Simulation summary

Crystal; System; Method; Work function [eV]
ZnPS3; substitutional Ag on the Zn site (Ag_Zn) in a sheet, 1 out of 6; DFT-LDA; 6.0